Task: estimate the HSE06 on r2SCAN geometries result for an In atom (bonded to 5 O; 3.58 Å from the defect) at an O vacancy holding one H (charge -1; as H on metal; the missing O was bonded to 2 In and 1 Ga; nearest metals In at 1.8 Å, Ga at 2.1 Å, In at 2.4 Å, In at 3.5 Å and Ga at 3.5 Å) in a-InGaZnO4 obtained at a quenching rate of 270 K ps⁻¹ (remark: such values missed their lab check, which had only other elements; a learned potential made the glass; it may ionize in a larger cell; metals trap two of the electrons, and in HSE06 such forms are almost never as stable as charge +1).
Answer: ¹¹⁵In quadrupole coupling C_Q (eQV_zz/h) 222 MHz